Calculated properties

## metal-ferroelectric-metal stack of (001)-oriented P4mm PbZr0.5Ti0.5O3 and Cr(001) electrodes at zero bias, 16 cation planes thick, ending in (Zr,Ti)O2 below and PbO above, ordered alloy, bcc Cr strained to fit the film, abrupt single-domain model, polarized toward the top interface, planes counted from the interface that the polarization points away from
r2SCAN+rVV10 results
remark: not checked against measurements
out-of-plane polar cation–anion displacement δz in cation plane 1: 0.38 angstrom
out-of-plane polar cation–anion displacement δz in cation plane 2: 0.47 angstrom
out-of-plane polar cation–anion displacement δz in cation plane 3: 0.36 angstrom
out-of-plane polar cation–anion displacement δz in cation plane 4: 0.48 angstrom
out-of-plane polar cation–anion displacement δz in cation plane 5: 0.36 angstrom
out-of-plane polar cation–anion displacement δz in cation plane 6: 0.48 angstrom

## metal-ferroelectric-metal stack of (001)-oriented P4mm PbZr0.5Ti0.5O3 and Ir(001) electrodes at zero bias, 16 cation planes thick, ending in (Zr,Ti)O2 below and PbO above, ordered alloy, fcc Ir strained to fit the film, abrupt single-domain model, polarized toward the top interface, planes counted from the interface that the polarization points away from
r2SCAN+rVV10 results
remark: not checked against measurements
out-of-plane polar cation–anion displacement δz in cation plane 1: 0.31 angstrom
out-of-plane polar cation–anion displacement δz in cation plane 2: 0.48 angstrom
out-of-plane polar cation–anion displacement δz in cation plane 3: 0.37 angstrom
out-of-plane polar cation–anion displacement δz in cation plane 4: 0.50 angstrom
out-of-plane polar cation–anion displacement δz in cation plane 5: 0.37 angstrom
out-of-plane polar cation–anion displacement δz in cation plane 6: 0.50 angstrom

## a shorted capacitor of wurtzite Zn0.67Mg0.33O (0001) between Hf-ended HfN(111) electrodes, 8 cation planes thick, ordered alloy with zigzag chains of the rarer cation, rock-salt HfN strained to fit the film, single domain, planes counted from the interface that the polarization points away from
r2SCAN+rVV10 results
remark: not checked against measurements; an interface reacted
out-of-plane polar cation–anion displacement δz in cation plane 1: 2.20 angstrom
out-of-plane polar cation–anion displacement δz in cation plane 2: 0.59 angstrom
out-of-plane polar cation–anion displacement δz in cation plane 3: 0.59 angstrom
out-of-plane polar cation–anion displacement δz in cation plane 4: 0.59 angstrom
out-of-plane polar cation–anion displacement δz in cation plane 5: 0.58 angstrom
out-of-plane polar cation–anion displacement δz in cation plane 6: 0.56 angstrom

## metal-ferroelectric-metal stack of (001)-oriented P4mm PbZr0.5Ti0.5O3 and Rh(001) electrodes at zero bias, 17 cation planes thick, ending in PbO, ordered alloy, fcc Rh strained to fit the film, single domain, planes counted from the interface that the polarization points away from
r2SCAN+rVV10 results
remark: not checked against measurements; the electrode is strained by up to 6.0%; an interface reacted
out-of-plane polar cation–anion displacement δz in cation plane 1: 0.91 angstrom
out-of-plane polar cation–anion displacement δz in cation plane 2: 0.40 angstrom
out-of-plane polar cation–anion displacement δz in cation plane 3: 0.47 angstrom
out-of-plane polar cation–anion displacement δz in cation plane 4: 0.36 angstrom
out-of-plane polar cation–anion displacement δz in cation plane 5: 0.49 angstrom
out-of-plane polar cation–anion displacement δz in cation plane 6: 0.36 angstrom